DFT results

Within DFT-PBEsol, tetragonal Ni4PtFe5 (P4/mmm) is found to have a cell length a of 2.543 Å, a unit cell dimension c of 17.62 Å, a crystal density of 10.33 g/cc, an average nearest-neighbor distance ⟨dNN⟩ of 2.489 Å, a shortest Fe–neighbor distance in the first coordination shell of 2.482 Å and a distance from Fe to its farthest first-shell neighbor of 2.659 Å.
Within SevenNet-l3i5 (machine-learned potential), rhombohedral BiTlSe2 (R-3m) ((0001) plane strained biaxially by +1%) is found to have an average volume per atom of 31.1 Å³/atom.